Simulation summary

According to DD-PBE0, F on O's site in amorphous InGaZnO4 (at an O site originally bonded to In at 2.06 Å, Zn at 2.16 Å, In at 2.21 Å, In at 2.24 Å) (remark: a learned potential made the glass; not checked against measurements; one site in one model; includes a lasting rearrangement of the glass) has a (−/+) transition level below the conduction band of -0.96 eV.